Simulation summary

When an O atom (neighbours Ga at 1.78 Å (which has 4 O), In at 1.98 Å (4 O); 3.89 Å from the defect) at an O vacancy (charge +2; the missing O was bonded to 3 In and 1 Zn; nearest metals In at 2.2 Å, In at 2.4 Å, In at 2.8 Å, In at 3.3 Å and Zn at 3.5 Å) in underdense amorphous InGaZnO₄ of density 5.53 g/cm³ is calculated with HSE06 ΔSCF on r2SCAN geometries (remark: not checked against measurements; a learned potential made the glass; includes a lasting rearrangement of the glass; without the cell's charged background, about 0.2 eV higher per unit of positive charge), the E_B(O 1s) − ⟨E_B(O 1s, defect-free film)⟩ is -0.75 eV.
When an O atom (bonded to 1 Ga at 1.87 Å and 2 In at 2.07 to 2.15 Å; 1.3 Å into the amorphous InGaZnO4 from the interface) in a stack of amorphous Al2O3 on amorphous InGaZnO4 is calculated with PBEsol ΔSCF on HSE06 geometries (remark: atoms' shifts narrowly missed their lab check; one small model of the interface), the O 1s core-level shift with respect to the mean binding energy in the a-InGaZnO₄ interior is -0.13 eV, the ΔE_B(O 1s, initial state) relative to the amorphous InGaZnO₄ interior mean is -0.37 eV and the O 1s final-state shift vs. the mean BE inside the a-InGaZnO₄ layer is 0.24 eV.
When an O atom (of a hydroxyl; neighbours In at 2.11 Å (which has 5 O), In at 2.25 Å (6 O); H at 0.980 Å; 0.98 Å from the defect) at interstitial H (charge -1; as a hydroxyl; nearest metals In at 2.5 Å, Zn at 2.7 Å, In at 2.8 Å, In at 2.8 Å and In at 3.1 Å) in a-InGaZnO (In:Ga:Zn = 2:1:3) is calculated with r2SCAN ΔSCF (remark: a learned potential made the glass; it may ionize in a larger cell; metals trap two of the electrons, and in HSE06 such forms are almost never as stable as charge +1; includes a lasting rearrangement of the glass; without the cell's charged background, about 0.2 eV higher per unit of positive charge), the E_B(O 1s) − ⟨E_B(O 1s, defect-free film)⟩ is 0.93 eV.
We ran HSE06 ΔSCF on an O atom (bonded to 3 Al at 1.72 to 1.85 Å; 4.4 Å from the defect's centre; 5.1 Å into the amorphous Al2O3 from the interface at the Ga face (0001) of GaN) at an O vacancy (charge +2; 3.6 Å into the amorphous Al2O3 from the interface at the Ga face (0001) of GaN) in a stack of Al₂O₃-on-GaN heterostructure with (0001) substrate orientation (remark: atoms' shifts narrowly missed their lab check; one small model of the interface; the glass has partly ordered; includes a wider rearrangement of the stack) and found that its O 1s chemical shift relative to the same atom in the absence of the defect is 0.93 eV.
We ran RPBE ΔSCF on r2SCAN+rVV10 geometries on an O atom (bonded to H and C, and to W of the surface; donating an H bond to O) of intact adsorbed acetylacetone (enol) on bare W(110) (coverage 0.88 per nm²) (remark: not checked against measurements) and found that its core-level O 1s binding-energy shift (relative to O bonded to H and C in gaseous Hacac, after adding the adsorbate-free surface's work function) is -1.08 eV.
We ran r2SCAN ΔSCF on HSE06 geometries on an O atom (bonded to 2 Zn at 2.02 to 2.12 Å, 1 Hf at 2.10 Å and 1 In at 2.34 Å; 2.7 Å from the defect's centre; 1.0 Å into the amorphous InGaZn4O7 from the interface) at an O vacancy with added F (charge +1; 0.3 Å into the amorphous InGaZn4O7 from the interface) in a stack of amorphous HfO2 on amorphous InGaZn4O7 (remark: atoms' shifts narrowly missed their lab check; one small model of the interface) and found that its O 1s chemical shift from the average binding energy in the bulk-like region of the amorphous InGaZn₄O₇ in the absence of the defect is -0.56 eV.
When an O atom (of a hydroxyl; neighbours Zn at 2.05 Å (which has 4 O), In at 2.15 Å (4 O), Zn at 2.24 Å (5 O); H at 0.974 Å; 0.97 Å from the defect) at interstitial H (charge -1; as a hydroxyl; nearest metals Zn at 2.4 Å, Zn at 2.5 Å, In at 2.5 Å, Zn at 2.5 Å and In at 2.9 Å) in amorphous In-Ga-Zn oxide (In:Ga:Zn = 5:1:6) is calculated with LAK ΔSCF on r2SCAN geometries (remark: a learned potential made the glass; metals trap two of the electrons, and in HSE06 such forms are almost never as stable as charge +1; includes a lasting rearrangement of the glass; without the cell's charged background, about 0.2 eV higher per unit of positive charge), the E_B(O 1s) − ⟨E_B(O 1s, defect-free film)⟩ is 2.12 eV.
When an O atom (bonded to 3 Hf at 2.06 to 2.15 Å; 3.7 Å from the defect's centre; 2.6 Å into the amorphous HfO2 from the interface) at an O vacancy (charge 0; 4.2 Å into the amorphous HfO2 from the interface) in a stack of HfO₂-covered Si(001) is calculated with PBEsol ΔSCF on HSE06 geometries (remark: atoms' shifts narrowly missed their lab check; one small model of the interface), the O 1s chemical shift relative to the same atom in the absence of the defect is -0.08 eV, the O 1s binding-energy shift excluding final-state screening, vs. the same atom with no defect is 0.01 eV and the final-state contribution to the O 1s core-level shift relative to the same atom without the defect is -0.09 eV.
When an O atom (neighbours Zn at 1.95 Å (which has 4 O), Zn at 1.96 Å (4 O), Zn at 2.05 Å (4 O), In at 2.23 Å (6 O); 2.9 Å from the defect) at an O vacancy (charge +2; the missing O was bonded to 2 In and 2 Zn; nearest metals In at 2.0 Å, Zn at 2.3 Å, Zn at 2.3 Å, In at 3.0 Å and Zn at 3.4 Å) in amorphous In-Ga-Zn oxide (In:Ga:Zn = 3:1:1) is calculated with r2SCAN ΔSCF (remark: not checked against measurements; a learned potential made the glass; includes a lasting rearrangement of the glass; without the cell's charged background, about 0.2 eV higher per unit of positive charge), the E_B(O 1s) − ⟨E_B(O 1s, defect-free film)⟩ is 0.53 eV.
When an O atom (in CO; bonded to C) of the adsorbed product of the step Ru(dmbd)(CO)3 → Ru(dmbd)(CO)2* + CO* (dmbd = 2,3-dimethylbutadiene) on Ru(0001)-(2×2) with 0.25 ML of O in hcp sites (coverage 0.99 × 10¹⁴ cm⁻²) is calculated with r2SCAN ΔSCF on r2SCAN+rVV10 geometries (remark: not checked against measurements; the product may have lower forms), the ΔE_B(O 1s) with Φ of the adsorbate-free surface added, referenced to the O site bonded to C in gaseous Ru(2,3-dimethylbutadiene)(CO)₃ is -2.03 eV, the initial-state part of the O 1s shift (relative to O bonded to C in gaseous Ru(dmbd)(CO)3, after adding the adsorbate-free surface's work function) is 0.36 eV and the final-state (screening) part of the O 1s shift (relative to O bonded to C in gaseous Ru(dmbd)(CO)3, after adding the adsorbate-free surface's work function) is -2.39 eV.
We ran HSE06 ΔSCF on an O atom (bonded to 2 Hf at 1.92 to 1.95 Å with an angle of 159°; 2.7 Å from the defect's centre; 0.7 Å into the monoclinic HfO2 from the interface) at an O vacancy with added 2 H (charge 0; 1.2 Å into the monoclinic HfO2 from the interface) in a stack of monoclinic-phase (001) HfO₂ on top of a-SiO₂ (remark: atoms' shifts narrowly missed their lab check; one small model of the interface) and found that its O 1s XPS peak shift on the binding-energy scale, measured from the mean position inside the defect-free monoclinic-phase HfO₂ is -0.51 eV.
We ran LAK ΔSCF on r2SCAN geometries on an O atom (neighbours Ga at 2.03 Å (which has 5 O), In at 2.03 Å (4 O), In at 2.14 Å (5 O), In at 2.39 Å (7 O); 2.75 Å from the defect) at an O vacancy (charge +2; the missing O was bonded to 3 In and 1 Zn; nearest metals In at 2.4 Å, Zn at 2.5 Å, In at 2.6 Å, In at 2.6 Å and In at 3.4 Å) in a-InGaZnO (In:Ga:Zn = 2:1:1) (remark: not checked against measurements; a learned potential made the glass; without the cell's charged background, about 0.2 eV higher per unit of positive charge) and found that its E_B(O 1s) − ⟨E_B(O 1s, defect-free film)⟩ is 0.39 eV.